zinc blende boron nitride, nearest-neighbor O(N)–S(N) pair, charge +1, spin 1/2, about Cs symmetry, nucleus: S with 4 B at 1.70 to 1.79 Å, part of the defect, 1.7 Å from the atom with the most spin; HSE06 (remark: this charge is never the stable one; the isotropic part lacks core polarization); ³³S A-tensor eigenvalue with the smallest absolute value: -13.5 MHz; sulfur-33 hyperfine interaction principal value of second-largest magnitude: -13.6 MHz; ³³S principal hyperfine coupling constant of largest magnitude: -15.9 MHz